First-principles data

HSE12s run on Cr2Se2ClI (Pmm2), +1% biaxial strain in the (001) plane finished: maximum local spin moment = 3.204 Bohr magnetons
r2SCAN+rVV10 run on Na₆CrFeSi₂C₂O₁₄ (Pm), strained +0.75% in shear between [010] and [100] (remark: not the ground state) finished: maximum local spin moment = 4.015 Bohr magnetons
LDA run on Zr2Ti2CrN5 (Cm), spins 120° spiral finished: maximum local spin moment = 1.706 Bohr magnetons
r²SCAN run on TiCo (Pm3̄m), uniaxial strain ∥ [111]: -3.6%, transverse dimensions constant (remark: doubtful) finished: maximum local spin moment = 1.315 Bohr magnetons
GAM run on MgNi₂O₃ (C2/m) finished: maximum local spin moment = 1.543 Bohr magnetons
mBEEF run on InMnVF₆ (P312) finished: maximum local spin moment = 4.609 Bohr magnetons
HSEsol run on MnAs (Pnma), using the MnP cell parameters finished: maximum local spin moment = 2.285 Bohr magnetons [measured: unstrained MnAs (NiAs type, P63/mmc): ordered moment = 3.4 μB (for Mn)]
HSE06 run on Bi₃RuMn₂O₉ (C2/m) finished: maximum local spin moment = 3.976 Bohr magnetons